Q: What does r2SCAN meta-GGA give for the complex formed by an yttrium dopant on a hafnium site and copper at an interstitial site in monoclinic hafnium dioxide (P2_1/c) (charge +2, atom: O with 1 Cu at 1.82 Å, 2 Hf at 2.18 to 2.19 Å and 1 Y at 2.33 Å, 1.8 Å from the defect)?
A: The ground-state Bader charge of O is -1.17 e and the O Bader charge variation ΔQ with respect to the perfect lattice is 0.13 e.

Task: estimate the r²SCAN molecular dynamics result for the recoil ejection of O from the surface of SiO2(101) (α-cristobalite) with OCH3 at 4.9 per nm² (O atom 3.31 Å below the topmost atom, with 2 O-Si bonds to the surface, 12.02 eV recoil along the outward surface normal, 1.63 nm² cell, 0 K, single trajectory).
Answer: upward displacement of the O atom at 4.59 fs 0.54 angstrom, upward displacement of the O atom at 9.95 fs 1.07 angstrom, upward displacement of the O atom at 17.44 fs 1.58 angstrom, upward displacement of the O atom at 26.44 fs 2.02 angstrom, upward displacement of the O atom at 39.94 fs 2.52 angstrom and upward displacement of the O atom at 56.44 fs 3.01 angstrom